Computed values

Task: estimate the MACE-MPA-0 (machine-learned potential) result for the (010) surface of NiWO4 (P2/c) (16.9 Å film) (remark: not the ground state).
Answer: specific surface energy 1.09 J/m^2